Calculated properties

Compound	Space group	System	Theory	Remark	Electron affinity (EA) [eV]	experimental value
YBiSSe2	R3m	sheet, 2 layers	HSE06@PBE	doubtful	4.01	-
β-gallium(II) selenide	-	2D sheet, 1-layer slab	HSE06@PBE	-	3.45	GaSe (phase not stated): electron affinity 3.35 eV
wolframite-type indium orthotantalate	-	(001)-oriented surface, slab thickness = 10.3 Å	r²SCAN	-	3.74	-
AlGaS₃	No. 12	(100)-oriented surface, slab thickness = 15.1 Å	revPBE	-	5.13	-
CsBSe₃	No. 14	(001)-oriented surface, slab thickness = 11.8 Å	GGA-PBE	-	3.04	-
Al5PAs4	I-4	(100) surface, 4.5 Å film	GGA-PBEsol	-	4.89	-
GeSb2STe3	R3m	sheet, 2 layers	DFT-LDA	doubtful	4.19	-
GaInP₂	No. 156	(112̄0)-oriented surface, slab thickness = 6.0 Å	HSE	-	4.15	-
GeCrTe3	-	sheet	MS2	-	4.66	-
Ga₂In₃As₃Sb₂	No. 160	(112̄0)-oriented surface, slab thickness = 4.4 Å	GGA-PBE	-	3.75	-
HfO₂ (hafnium dioxide)	No. 137	(100)-oriented surface, slab thickness = 3.5 Å	PBE+rVV10L	-	2.12	HfO2 (phase not stated): electron affinity 2.7 eV
SnGeTeSe	-	2D sheet	RPBE	doubtful	3.29	-
Al₂GaInN₄	No. 8	(010)-oriented surface, slab thickness = 6.5 Å	GGA-PBEsol	-	4.02	-
SnGeSb₂Te₅	No. 8	(010)-oriented surface, slab thickness = 6.1 Å	GGA-PBEsol	-	3.78	-
KSr2AsI2	P-6m2	(11-20) surface, 4.5 Å film	GGA-PBEsol	-	2.32	-
AlInZnS₄	No. 160	(112̄0)-oriented surface, slab thickness = 4.0 Å	HSE	-	3.88	-
rock-salt lithium chloride	-	(110)-oriented surface, slab thickness = 9.0 Å	HSE06@PBE	-	1.32	-
ZnBeO₂	No. 122	(110)-oriented surface, slab thickness = 4.6 Å	GGA-PBE	-	3.52	-
Ga2SeS	-	sheet	DFT-LDA	-	4.07	-
rhombohedral bismuth triselenide	No. 166	2D sheet, 1-layer slab	DFT-LDA	-	5.38	-
MoWTe₄	-	2D sheet	r²SCAN	-	3.84	-
MgZnO2	P3m1	(11-20) surface, 9.8 Å film	PBE+D3(BJ)	-	3.56	-
AlGaSb₂	No. 26	(010)-oriented surface, slab thickness = 7.6 Å	PBE+D3(BJ)	-	3.81	-
MgO (magnesia)	-	(110)-oriented surface, slab thickness = 17.9 Å	DFT-LDA	-	2.36	MgO (Fm-3m): electron affinity 0.85 eV
HAlO₂	-	2D sheet	HSE	-	1.19	-
Y₃C₂I	No. 164	(112̄0)-oriented surface, slab thickness = 7.5 Å	HSEsol	-	2.12	-
NaMgF₃ (sodium magnesium trifluoride)	No. 62	(001)-oriented surface, slab thickness = 5.3 Å	HSE06@PBE	-	1.74	-
Al₃PAs₂	No. 156	(112̄0)-oriented surface, slab thickness = 10.0 Å	GGA-PBE	-	4.55	-
LaSO	No. 64	(110)-oriented surface, slab thickness = 8.2 Å	PBE+D3(BJ)	-	1.84	-
InSc2N3	Immm	(010) surface, 4.5 Å film	DFT-LDA	-	3.14	-
trigonal LN	-	(112̄0)-oriented surface, slab thickness = 5.1 Å	GGA-PBEsol	-	2.78	LiNbO3 (R3c): electron affinity 1.5 eV
Al₃InAs₄	No. 8	(010)-oriented surface, slab thickness = 4.1 Å	HSE06@PBE	-	3.45	-